Computed values

We ran DFT (LDA) on NiPt₂CuMo₄ in Amm2, no. 38 and found that its average DOS within approximately ±0.2 eV of the Fermi level is 1.006 states/eV per atom.